First-principles data

compound, symmetry, system, measured, theory, remark, result
LaHAt2, R3m, -, -, r2SCAN+D3(BJ), -, bulk modulus 23 GPa
hexagonal delafossite CuO₂Y, -, -, -, r2SCAN meta-GGA, doubtful: two programs disagree under PBEsol, extinction coefficient at 193 nm 0.958
intermetallic WMnFeAl, F4̄3m, -, -, HSE06 hybrid DFT, doubtful, calculated band gap 0.30 eV
C₂GeSi, P3m1, -, -, TPSS, -, calculated band gap 0.00 eV
tantalum gallium selenide Ta₂GaSe₂, R3̄m, +1.5% biaxial strain in the (0001) plane, -, r2SCAN+D3(BJ), -, lattice constant a 3.311 Å; lattice constant c 31.24 Å; density 9.905 g/cm³; mean distance to the nearest neighbour 2.590 Å; shortest distance from Se to its first shell of neighbours 2.547 Å; longest distance from Se to its first shell of neighbours 2.547 Å
Nb4Pd4Si3Ge, Pm, -1.2% uniaxial strain along [010], -, r2SCAN meta-GGA, -, lattice constant a 6.526 Å; lattice constant b 3.716 Å; lattice constant c 7.539 Å; density 8.665 g/cm³; mean distance to the nearest neighbour 2.510 Å; shortest distance from Pd to its first shell of neighbours 2.383 Å
intermetallic CrRh₆Ag, P4/mmm, -, -, SevenNet-l3i5 (machine-learned potential), -, bulk modulus 260 GPa
S₂Sc₃Se₂, C2/m, -2% uniaxial strain along [010], -, DFT (PBEsol), -, "density of states within about 0.2 eV of the Fermi level 0.453 states/eV per atom; energy relative to the unstrained cell 2.943 meV/atom; uniaxial stress, positive in tension -2.112 GPa"
NaLuTe2, P63/mmc, -, -, MACE-MPA-0 (machine-learned potential), -, lowest optical phonon at the zone centre (negative if imaginary) 15.72 cm⁻¹
intermetallic CrPt₆Cu, Fm3̄m, at 6 GPa, -, PBEsol+SOC, -, "density of states within about 0.2 eV of the Fermi level 1.044 states/eV per atom; largest spin moment on one atom 2.268 μB; largest orbital moment on one atom, in size 0.075 μB"
L12 Pt₃V, -, -, "Pt3V (phase not stated): ordered moment = 1 μB (for V, 1.7 K, atomically ordered)", DFT (PBEsol), -, elastic constant C12 214.6 GPa; elastic constant C44 155.0 GPa; largest spin moment on one atom 1.430 μB; Poisson's ratio (Hill average) 0.303; longitudinal speed of sound in a polycrystal 4.907 km/s; transverse speed of sound in a polycrystal 2.607 km/s
lanthanum copper sulfide La₂Cu₂S₅, P4₂/m, -, -, r2SCAN meta-GGA, -, elastic constant C33 143.8 GPa; elastic constant C44 15.08 GPa; Poisson's ratio (Hill average) 0.356; longitudinal speed of sound in a polycrystal 4.670 km/s; transverse speed of sound in a polycrystal 2.208 km/s; elastic Debye temperature 263.2 K
La₅P₄Sb, R3̄m, -, -, SevenNet-l3i5 (machine-learned potential), -, volume 29.0 Å³/atom
intermetallic AgCu, P4/mmm, -, -, DFT-LDA, -, volume 13.6 Å³/atom
Pb3Cd2S5, I4/mmm, -, -, HSE06 hybrid DFT, -, volume 24.3 Å³/atom
gahnite (Al₂O₄Zn), -, -1% uniaxial strain along [110], -, HSE06 hybrid DFT, -, "calculated smallest direct gap 5.949 eV; hole mass (harmonic mean over directions) 1.022 m_e; energy relative to the unstrained cell 0.977 meV/atom; uniaxial stress, positive in tension -3.079 GPa"